* ordered ReSSe$_{0.5}$Te$_{0.5}$, two-dimensional (2D) nanosheet: r2SCAN+rVV10 (remark: doubtful) work function 4.80 eV
* CrPt$_6$In [P4/mmm]: optB88-vdW (remark: doubtful: it includes the strain energy of another functional's geometry) E$_{form}$ -0.26 eV/atom
* delafossite LaCuO2 [R-3m], +1.6% biaxial strain in the (10-10) plane, other dimensions held: DFT (PBEsol) strain energy E$_s$ 6.764 meV/atom, avg. in-plane stress (+ = tension) 3.948 GPa
* TaMo3Se6Te2 [P-6m2]: rev-vdW-DF2 calculated electronic band gap 0.00 eV